Calculated properties

Within r2SCAN, Y6Pb3GeSi4 [P1, no. 1] is found to have an average nearest-neighbor distance around Pb (CN = 9) of 3.184 angstrom.